DFT results

Experiment gives unstrained GaN (zincblende, F-43m) a density of 6.095 g/cm³.
Task: estimate the GGA-PBE result for zinc blende gallium nitride (space group F-43m) (+1.5% isotropic strain within the (001) plane).
Answer: density 5.829 g/cm³, mean distance to the nearest neighbour 1.979 Å, shortest distance from N to its first shell of neighbours 1.979 Å, longest distance from N to its first shell of neighbours 1.979 Å and strain normal to the (001) plane -1.581 %